First-principles data

Calculations on the (110) face of Co-Pt compound CoPt2 [I4/mmm] (t_film = 9.6 Å) with GAM (remark: doubtful: it includes the strain energy of another functional's geometry) yield a surface formation energy of 1.95 J m⁻².